Computed values

[DFT (r2SCAN)] Pca2₁ Hf0.5Zr0.5O2 with 6.25% Er on cation sites, compensated by vacancies on 1.56% of O sites, (001) thin film, in-plane biaxial strain +2%, one Hf15Zr15Er2O63 quasirandom supercell, homogeneous ferroelectric switching along the Pbcm path in which O²⁻ penetrates the cation planes (remark: not checked against measurements): ferroelectric switching barrier = 170.3 meV per formula unit, relative energy of the reversed state (initial state = 0, dopants not redistributed) = 4.5 meV per formula unit, switched charge density along c divided by two (Ps) = 71.0 μC cm⁻²
[r²SCAN+rVV10 on rev-vdW-DF2 geometries] clean (110) facet of RuAl, ordered monolayer of the sulfonic acid C10H5F17O3S (R-SO3H → RSO3* + ½ H2, R = 1H,1H,2H,2H-perfluorodecyl), molecular coverage 2.66 nm⁻², 1 per periodic cell (remark: this kind of calculation missed its lab check; r2SCAN+rVV10's magnetism here may be an artefact; such changes were mostly too negative): Φ_coated − Φ_uncoated = -0.41 eV
[DFT (r2SCAN)] HfC in Fm-3m, vacancy-assisted Sn migration, substitutional on the Hf site, paired with V_Hf: QTAIM (Bader) net atomic charge of Sn at the saddle point = 1.18 e, m_Sn at the TS = 0 Bohr magnetons, saddle-point relaxation volume = 7.4 Å³, shortest Sn–C separation in the transition-state geometry = 2.20 Å
[r²SCAN+rVV10//rev-vdW-DF2] adlayer of iPr-amd on Al-terminated NiAl(100), 1.49 nm² cell, iPr-amd: N,N'-diisopropylacetamidinate (remark: not checked against measurements; a forced packing, past saturation): ΔEf per adsorbate at θ = 2.7 nm⁻² (ref. CH4(g), NH3(g), H2(g)) = 6.78 eV